Task: estimate the HSE06 result for KNaLi2Te2 (Pmma).
Answer: calculated energy gap 2.82 eV

Task: estimate the PBE result for the (110) surface of rock-salt MnO (Fm-3m) (9.4 Å film) (remark: not the ground state).
Answer: net magnetization 2.38 μ_B/atom